Simulation summary

formula  case  method  remark  E_B(C 1s) (adsorbate-free surface E_vac = 0, calibrated to one experimental line) [eV]
OH-terminated α-cristobalite SiO2(101) bearing 4.9 single Si–OH groups per square nanometer  C atom (in a molecule with no bond to the surface; bonded to 3 H and C) of intact adsorbed EtOH, coverage 0.61 per nm²  PBEsol ΔSCF on r²SCAN+rVV10 geometries  its lab check passed, but had no case like this  290.90